Simulation summary

According to rev-vdW-DF2, hexafluoroacetylacetone (enol) adsorbed on TiN(111), with a full layer of NH in the places of the next N (coverage 1.08 per nm², intact) (remark: an idealized termination; a bond of the surface opens) has a shortest bond from adsorbate O to surface Ti of 1.92 Å.